1. SiC [P6_3mc, No. 186], O dopant on the C sublattice at the Si core of the 90° Shockley partial on the basal plane, 4H polytype, Burgers vector 1/3⟨1-100⟩, line along ⟨11-20⟩, glide plane (0001), core structure: glide set, with the single-period reconstruction, one defect per 12.3 Å of line: HSE06 on r2SCAN geometries (remark: not checked against measurements) ground-state charge of the core-segregated defect with E_F at the middle of the band gap 1 e, thermodynamically stable defect charge state in bulk, midgap Fermi level 2 e, ε(+2/+1) − E_VBM,bulk at the core 1.24 eV, ε(+1/0) − E_VBM,bulk at the core 1.68 eV, Fermi level above the bulk VBM at which the defect in the bulk changes between charge states +2 and +1 2.12 eV, Fermi level above the bulk VBM at which the defect in the bulk changes between charge states +1 and 0 2.33 eV
2. monoclinic Ga2O3, Pt_Ga center, charge 0, spin 1/2, on the Ga site with 6 O at a mean 2.00 Å, about C1 symmetry, nucleus: Ga with 6 O at 1.94 to 2.06 Å, 3.1 Å from the atom with the most spin: PBEsol on HSE06 geometries Voronoi spin population of the atom 0.000 electrons
3. the reaction TiCpCl3* → TiCpCl2* + Cl* on Si-terminated C54-TiSi2(111) precovered with 13.9 H per nm², 1.36 nm² cell: harmonic transition-state theory on optB88-vdW//rev-vdW-DF2 (remark: the same calculation in rev-vdW-DF2 missed its lab check on clean surfaces' barriers; the surface itself rearranges; may include a further rebuilding of the surface; may be too fast, as any rise to the separated fragments isn't counted) log10(k_f/s⁻¹) at 200 °C 2.5, log10(k_f/s⁻¹) at 300 °C 4.1, log10(k_f/s⁻¹) at 400 °C 5.2, log10 of the probability of reaction per impinging gas molecule at 300 °C, provided the layer does not block it -7.2
4. α-cristobalite SiO2(101) with 4.9 single silanols per nm², reaction Mg-O-H* + SiH3(NiPr2) → Mg-O-SiH3* + HNiPr2 (next cycle's ligand exchange; following O-H* + MgCp2 → O-Mg(C5H5)* + CpH and then O-Mg(C5H5)* + H2O → O-Mg(OH)* + CpH; the grafted Mg is bonded to two O and one OH of the surface), 1.63 nm² cell: r2SCAN+rVV10 (remark: the reference surface relaxed to a lower form; the starting fragment isn't quite the equation's; the surface rearranged as it relaxed) outward dipole moment change Δμ per cell after the reaction step, relative to the surface before it, excluding any gas-phase product -0.18 e Å